First-principles data

[r²SCAN+U] MnIrO4 in Cmmm, no. 65: 3d-projected electron count per Mn site in the occupied bands = 4.8, barycentre of the filled part of the Mn 3d band referenced to the Fermi energy = -4.61 eV, 5d-projected electron count per Ir site in the occupied bands = 6.5, barycentre of the filled part of the Ir 5d band referenced to the Fermi energy = -4.18 eV, 2p-projected electron count per O site in the occupied bands = 4.9, barycentre of the filled part of the O 2p band referenced to the Fermi energy = -4.69 eV
[r2SCAN meta-GGA] MnAu in P4/mmm, no. 123: 3d-projected electron count per Mn site in the occupied bands = 5.5, barycentre of the filled part of the Mn 3d band referenced to the Fermi energy = -3.55 eV, 5d-projected electron count per Au site in the occupied bands = 9.7, barycentre of the filled part of the Au 5d band referenced to the Fermi energy = -5.20 eV
[r²SCAN+U shifted to the HSE06 gap] Ba2MgFe2B2P4O18 in P1, no. 1: refractive index n for 589 nm light polarised at 21° to the c axis = 1.65, refractive index n at 45° from [010] (λ = 589 nm) = 1.65, refractive index at 589 nm in a direction 32° from the a axis = 1.69
[r2SCAN meta-GGA] FeIr6Ga5 in Immm, no. 71: formation energy per atom = -0.40 eV per atom
[r²SCAN+U] NbVO4 in C2/m, no. 12: bulk modulus B0 = 178 GPa
[r²SCAN+U] Cu2MgF6 in Pnnm, no. 58: energy above the ground-state hull = 46 meV atom⁻¹, crystal density = 4.15 g/cm3
[GW (G0W0@r²SCAN)] Ba4SrO5 in I4/m: calculated band gap = 4.04 eV
[r2SCAN meta-GGA] MgPd6As4 in P-6m2, no. 187 (remark: metallic, and in good metals electrons carry most of the heat): ratio of bulk to shear moduli (K/G) = 8.95, speed of sound (longitudinal) = 4.22 km/s, shear sound velocity = 1.31 km/s, mean sound velocity vm = 1.50 km/s, Debye temperature θD = 175 K, κph,min = 0.59 W m-1 K-1
[r²SCAN+rVV10] La6Ga2ON in Fm-3m, no. 225: bulk modulus B0 = 74 GPa
[r2SCAN meta-GGA] CaInAl in P-6m2, no. 187: width of the hyperbolic region = 0.34 eV, average interband dielectric loss factor ε″ over the 800–2500 nm band = 11
[r2SCAN meta-GGA] LaFeNi2 in R-3m, no. 166: lightness in the CIE L*a*b* color space = 80, CIELAB a* = -4, CIELAB b* (+ yellow, − blue) = 3, chroma (C*ab) = 4
[r²SCAN+U shifted to the HSE06 gap] Fe(NH3)2PO4 in Pnma, no. 62: long-wavelength refractive index = 1.70, ε∞ = 2.89, refractive index at 589 nm = 1.74, birefringence Δn at long wavelengths = 0.044, birefringence at 589 nm = 0.059, Abbe's number = 25
[r2SCAN meta-GGA] Mg2Au2Bi in P4/mbm, no. 127: interband part of Im ε(ω) at a photon energy of 3 eV = 9.8, interband part of Im ε(ω) at a photon energy of 5 eV = 4.4
[r²SCAN+rVV10 shifted to the HSE06 gap] C20H16MnN6O10 in P-1, no. 2: refractive index at 589 nm in a direction 14° from the a axis = 1.50, refractive index n for 589 nm light polarised at 38° to the c axis = 1.90, refractive index n at 40° from [010] (λ = 589 nm) = 1.97
[r2SCAN meta-GGA] Rb2KZrOF5 in I4mm, no. 107: mean Bader atomic volume of rubidium = 28.2 Å3, mean Bader atomic volume of potassium = 17.9 Å3, mean Bader atomic volume of zirconium = 10.2 Å3, mean Bader atomic volume of oxygen = 20.4 Å3, mean Bader atomic volume of fluorine = 17.3 Å3
[HSE06 hybrid DFT] BaAg2GeSe4 in I222, no. 23: calculated band gap = 0.92 eV [expt.: band gap = 1.57 eV (orthorhombic)]